| Formula | Case | Method | Remark | Result |
|---|---|---|---|---|
| interstitially dissolved C at the 53° asymmetric (12 -10 -2 3)/(-4 -6 10 13) grain boundary of hcp Ru | site 2 of 123, sorted from most to least stable with an ML potential, 0.77 solute atoms nm⁻² | r²SCAN + Landauer transport | this method missed its lab check on pure metals' clean boundaries | change in specific resistance relative to the clean grain boundary -0.009 fΩ m²; AR 0.778 fΩ m²; mean electron reflection probability for incidence from the (12 -10 -2 3) grain 51.6 %; mean electron reflection probability for incidence from the (-4 -6 10 13) grain 58.9 %; Landauer conductance per unit area 0.7099 ×10¹⁵ S/m² |
| Ta at the bcc Mo Σ5(001) twist boundary | replacing Mo, 1.01 solute atoms per nm² | LAK + Landauer transport | the same calculation in r2SCAN missed its lab check on pure metals' clean boundaries; may not be converged | change in specific resistance relative to the clean grain boundary 0.020 fΩ m²; AR 1.21 fΩ m²; mean electron reflectivity 59.0 %; Landauer conductance per unit area 0.4896 ×10¹⁵ S/m² |
| Ag at the Σ7 (321)[-111] symmetric tilt grain boundary in fcc Cu | substituting for Cu, 4.18 solute atoms per nm² | PBEsol + Landauer transport | the same calculation in r2SCAN missed its lab check on pure metals' clean boundaries; the solute changed the boundary's structure; may not be converged | change in specific resistance relative to the clean grain boundary 0.029 fΩ m²; AR 0.184 fΩ m²; mean electron reflectivity 17.4 %; Landauer conductance per unit area 0.9458 ×10¹⁵ S/m² |
| Sn at the Σ5 (210)[001] symmetric tilt grain boundary of Rh (fcc) | replacing Rh, 3.1 solute atoms per nm² | LAK + Landauer transport | the same calculation in r2SCAN missed its lab check on pure metals' clean boundaries; may not be converged | change in specific resistance relative to the clean grain boundary 0.166 fΩ m²; AR 0.467 fΩ m²; mean electron reflectivity 52.6 %; Landauer conductance per unit area 1.124 ×10¹⁵ S/m² |
| interstitial H at the Σ3 (112)[1$\bar{1}$0] symmetric tilt grain boundary in CsCl-type NiAl | 1.24 solute atoms/nm² | LAK + Landauer transport | the same calculation in r2SCAN missed its lab check on pure metals' clean boundaries | change in specific resistance relative to the clean grain boundary 0.009 fΩ m²; AR 0.314 fΩ m²; mean electron reflectivity 24.7 %; Landauer conductance per unit area 0.7874 ×10¹⁵ S/m² |
| Ag substituting for Al at the Σ3 (112)[1-10] symmetric tilt grain boundary in CsCl-type RuAl | 2.29 solute atoms per nm² | LAK + Landauer transport | the same calculation in r2SCAN missed its lab check on pure metals' clean boundaries; a lower, rearranged form isn't counted; may not be converged | change in specific resistance relative to the clean grain boundary 0.233 fΩ m²; AR 0.930 fΩ m²; mean electron reflectivity 55.9 %; Landauer conductance per unit area 0.6017 ×10¹⁵ S/m² |
| fcc Ir Σ11 (113)[1$\bar{1}$0] symmetric tilt GB with P at the boundary | replacing Ir, 2.72 solute atoms per nm² | LAK + Landauer transport | the same calculation in r2SCAN missed its lab check on pure metals' clean boundaries; the solute changed the boundary's structure; may not be converged | change in specific resistance relative to the clean grain boundary 0.194 fΩ m²; AR 0.492 fΩ m²; mean electron reflectivity 49.7 %; Landauer conductance per unit area 1.009 ×10¹⁵ S/m² |